| crystal | case | method | remark | energy of the transition state relative to the neutral dangling bond alone and HCl in the gas [eV] |
|---|---|---|---|---|
| near-interface Ge dangling bond with three Ge back-bonds at Al2O3/Ge(001) | 0.6 Å into the Ge from interface 2, the lower (001) face of Ge against Al2O3, total charge 0, reaction: among the atoms of Ge• + HCl, a step that breaks O-Al, Al-Cl, O-H and Al-Cl and forms Ge-Cl, Ge-H and Al-O | DFT-HSE06 | one path at one site in one model; a more direct path may be much lower; not checked against measurements | 1.79 |